Computed values

formula & system & method & remark & configuration coordinate displacement ΔQ for the 0/-1 transition [amu^½ Å] & maximum atomic displacement between charge states 0 and -1 [Å] \\
\hline
beta-Si$_{3}$N$_{4}$ & complex formed by an O interstitial and a H interstitial ($\mathrm{O_{i}}$–$\mathrm{H_{i}}$), net spin 1 μB at charge 0 and 0 μB at charge -1, in a metastable form at charge 0 & HISS & one charge is never the lowest (negative U) & 2.91 & 0.47 \\